Crystal & Symmetry & Case & Method & Remark & Substitution energy [eV] \\
\hline
InSSe & P2$_{1}$/c & Cd atom occupying an In lattice site, on 1 of 8 sublattice sites & r2SCAN+D3(BJ) & - & 1.2 \\
Ge$_{5}$Si$_{5}$Sn$_{6}$ & P3m1 & As atom occupying a Ge lattice site (site 3 of 5), on 1 of 15 sublattice sites & r2SCAN+D3(BJ)-ATM & - & 0.2 \\
CoSiTa & F$\bar{4}$3m & Zr atom occupying a Ta lattice site, on 1 of 8 sublattice sites & rVV10 & - & 0.2 \\
CaLaPt$_{4}$Sn$_{2}$ & P$\bar{6}$m2 & Pb atom occupying a Sn lattice site, on 1 of 8 sublattice sites & MACE-MPA-0 (machine-learned potential) & - & 0.9 \\
In2BAs3 & P3m1 & Ga substituting for In (site 4 of 4), 1 in 16 & DFT-LDA & doubtful: it includes the strain energy of another functional's geometry & -0.5 \\
Al$_{4}$CuMn$_{3}$ & P4/mmm & Cd atom occupying a Mn lattice site (site 2 of 2), on 1 of 12 sublattice sites & r2SCAN meta-GGA & doubtful & 1.6 \\
L10 NiPt & P4/mmm & Zn substituting for Ni, 1 in 16 & SOGGA & doubtful: it includes the strain energy of another functional's geometry & -0.8 \\
CdS$_{2}$Te$_{2}$Zn$_{3}$ & P3m1 & Sb atom occupying a Te lattice site (site 1 of 2), on 1 of 8 sublattice sites & DFT-LDA & doubtful: it includes the strain energy of another functional's geometry & 1.3 \\
Al$_{2}$GaN$_{4}$Y & Pm & Ge atom occupying a Ga lattice site, on 1 of 4 sublattice sites & PET-OMat-S (machine-learned potential) & - & 0.6 \\
β-Ti3Au & Pm-3n & In substituting for Ti, 1 in 24 & SOGGA & doubtful: it includes the strain energy of another functional's geometry & 0.7 \\
Ca$_{2}$In$_{3}$Rh & R$\bar{3}$m & Ti atom occupying a Ca lattice site, on 1 of 8 sublattice sites & DFT (PBEsol) & - & 1.7 \\
Pd$_{2}$Ta & Immm & Cd atom occupying a Ta lattice site, on 1 of 9 sublattice sites & r2SCAN+SOC & doubtful: it includes the strain energy of another functional's geometry & 0.9 \\
AgPt$_{6}$W & P4/mmm & Mg atom occupying an Ag lattice site, on 1 of 4 sublattice sites & HSE06 hybrid DFT & - & -2.6 \\
Ga$_{3}$In$_{5}$P$_{5}$Sb$_{3}$ & P1 & Cd atom occupying a Ga lattice site (site 2 of 3), on 1 of 6 sublattice sites & DFT (PBEsol) & doubtful & 0.9 \\
MoS$_{2}$Te$_{2}$W & Pm & As atom occupying a Te lattice site (site 2 of 4), on 1 of 8 sublattice sites & rVV10 & - & 0.6 \\
BiLa$_{3}$O & R$\bar{3}$m & F atom occupying an O lattice site, on 1 of 7 sublattice sites & r2SCAN meta-GGA & - & 0.9 \\
Nb$_{5}$Se$_{4}$ & I4/m & Lu atom occupying a Nb lattice site (12-fold site), on 1 of 15 sublattice sites & DFT (PBEsol) & - & 0.3 \\
A15 IrNb$_{3}$ & - & Bi atom occupying a Nb lattice site, on 1 of 24 sublattice sites & SevenNet-l3i5 (machine-learned potential) & - & 1.4 \\
4H-SZn & - & Bi atom occupying a S lattice site (site 2 of 2), on 1 of 16 sublattice sites & DFT (PBEsol) & - & 3.7 \\
FeGe2 & I4/mcm & Cu substituting for Ge, 1 in 16 & SevenNet-0 (machine-learned potential) & - & -0.2 \\
CaPt5Sb & P-1 & Sn substituting for Sb, 1 in 6 & SevenNet-l3i5 (machine-learned potential) & - & -0.2 \\
In$_{4}$P$_{3}$Sb & Pmm2 & Si atom occupying an In lattice site (next to 2 P and 2 Sb), on 1 of 16 sublattice sites & r2SCAN meta-GGA & - & 1.4 \\
Ag$_{2}$MgS$_{4}$Sn & P$\bar{4}$2m & Zn atom occupying an Ag lattice site, on 1 of 8 sublattice sites & SevenNet-l3i5+D3(BJ) (machine-learned potential) & - & -1.1 \\
AlTi & P3m1 & Ta atom occupying a Ti lattice site (site 1 of 5), on 1 of 20 sublattice sites & r2SCAN+SOC & doubtful: it includes the strain energy of another functional's geometry & 0.3 \\
hexagonal WSi2 & P6222 & La substituting for W, 1 in 9 & r2SCAN meta-GGA & - & 4.3 \\
sulphotsumoite (Bi$_{3}$STe$_{2}$) & - & Zn atom occupying a Bi lattice site (next to 3 S), on 1 of 18 sublattice sites & BEEF-vdW & doubtful & 0.0 \\
LaYSeS & R3m & In substituting for Y, 1 in 7 & GAM & doubtful: it includes the strain energy of another functional's geometry & 2.4 \\
HgNaO$_{4}$P & Cmcm & As atom occupying a P lattice site, on 1 of 4 sublattice sites & PET-OMat-S (machine-learned potential) & - & 3.9 \\
Al$_{4}$BaO$_{7}$ & C2/c & Zn atom occupying an Al lattice site (site 2 of 2), on 1 of 8 sublattice sites & r2SCAN meta-GGA & - & 6.6 \\
AlPSi & P3m1 & Hg atom occupying an Al lattice site (next to 3 P and 1 Si), on 1 of 18 sublattice sites & HSE06 hybrid DFT & - & 2.5 \\
Ti4Cu2O & Fd-3m & Co substituting for Cu, 1 in 8 & DFT (PBEsol) & - & -0.6 \\
USb & Pm-3m & P substituting for Sb, 1 in 16 & PET-OMat-S (machine-learned potential) & - & -0.6 \\